{"formula": "NbSrH5", "sg": "Pnnm, No. 58", "xc": "r2SCAN shifted to the HSE06 gap", "refractive index at 589 nm (along a)": 2.23, "refractive index at 589 nm (along b)": 2.74, "refractive index at 589 nm (along c)": 2.40}
{"formula": "Pb2SrO2Se", "sg": "P21/m, No. 11", "xc": "r2SCAN shifted to the HSE06 gap", "refractive index at 589 nm (along b)": 2.61, "refractive index at 589 nm (nearly perpendicular to the bc plane)": 2.82, "refractive index at 589 nm (at 9° from c)": 2.87}
{"formula": "Rb2NaPdF6", "sg": "I4/mmm", "xc": "r2SCAN shifted to the HSE06 gap", "refractive index at 589 nm (across c)": 1.59, "refractive index at 589 nm (along c)": 1.57}
{"formula": "Sr4Bi2S", "sg": "I4/mmm", "xc": "r2SCAN+rVV10 shifted to the HSE06 gap", "refractive index at 589 nm (across c)": 3.56, "refractive index at 589 nm (along c)": 3.62}
{"formula": "PuGdCl6", "sg": "C2, No. 5", "xc": "r2SCAN+rVV10 shifted to the HSE06 gap", "refractive index at 589 nm (nearly perpendicular to the ab plane)": 1.68, "refractive index at 589 nm (at 5° from a)": 1.73, "refractive index at 589 nm (along b)": 1.74}
{"formula": "Cs2KGaP2", "sg": "Ibam", "xc": "r2SCAN+rVV10 shifted to the HSE06 gap", "refractive index at 589 nm (along a)": 3.14, "refractive index at 589 nm (along b)": 2.91, "refractive index at 589 nm (along c)": 3.09}
{"formula": "Sn5La12S28", "sg": "P1, No. 1", "xc": "r2SCAN+rVV10 shifted to the HSE06 gap", "refractive index at 589 nm (at 32° from a)": 2.73, "refractive index at 589 nm (at 58° from a)": 2.73, "refractive index at 589 nm (at 59° from c)": 2.76}
{"formula": "Ca3Bi2", "sg": "R-3c", "xc": "r2SCAN+rVV10 shifted to the HSE06 gap", "refractive index at 589 nm (across c)": 4.14, "refractive index at 589 nm (along c)": 4.64}
{"formula": "Ga3Ba3N5", "sg": "C2/c, No. 15", "xc": "r2SCAN shifted to the HSE06 gap", "refractive index at 589 nm (perpendicular to the ab plane)": 2.51, "refractive index at 589 nm (along a)": 2.54, "refractive index at 589 nm (along b)": 2.55}
{"formula": "arsenic monosulfide (AsS)", "sg": "P212121, No. 19", "xc": "r2SCAN+rVV10 shifted to the HSE06 gap", "refractive index at 589 nm (along a)": 2.97, "refractive index at 589 nm (along b)": 2.86, "refractive index at 589 nm (along c)": 2.52, "experimental value": "AsS (realgar, P21/c): refractive index = 2.68 (biaxial crystal), refractive index = 2.684 (at 589 nm, biaxial crystal)"}
{"formula": "C10H5FO3", "sg": "P-1, No. 2", "xc": "r2SCAN+rVV10 shifted to the HSE06 gap", "refractive index at 589 nm (at 45° from b)": 1.56, "refractive index at 589 nm (at 49° from b)": 2.01, "refractive index at 589 nm (at 48° from a)": 2.48}
{"formula": "TcFrF8", "sg": "P4/nmm, No. 129", "xc": "r2SCAN shifted to the HSE06 gap", "refractive index at 589 nm (across c)": 1.83, "refractive index at 589 nm (along c)": 1.81}